First-principles data

| formula | symmetry | system | functional | remark | conduction-band effective mass [mₑ] | observed |
|---|---|---|---|---|---|---|
| Al2InSb3 | #1 | +3% uniaxial strain along [001] | DFT (PBE) | doubtful: it relaxed to a cell whose proportions differ from the given one's by over 8% | 0.03 | - |
| LaNaO6Pb2 | #121 | on the lattice of NaLaTi2O6 | DFT (PBE) | - | 0.25 | - |
| Cl4Ti | #13 | - | PBE+D3(BJ) | doubtful | 3.79 | - |
| Al2As4BGa | #8 | - | DFT-LDA | - | 0.26 | - |
| GeN4Si2 | #6 | - | RPBE | - | 0.42 | - |
| ordered Cd0.25Zn0.75O | #8 | - | GLLB-SC | - | 0.20 | - |
| CdTe6Zn5 | #21 | - | DFT (PBE) | - | 0.07 | - |
| CdTe3Zn2 | #156 | - | DFT (PBE) | - | 0.07 | - |
| SnGeSiO6 | P2 | - | DFT (PBE) | - | 0.48 | - |
| N8Si5Zr | #166 | - | DFT (PBE) | - | 0.48 | - |
| CaS2SeZn2 | #156 | - | DFT (PBEsol) | - | 0.16 | - |
| Bi2Te3 | #62 | - | SCAN | - | 0.19 | Bi2Te3 (tetradymite, R-3m): electron mass 0.58 m_e (density-of-states) |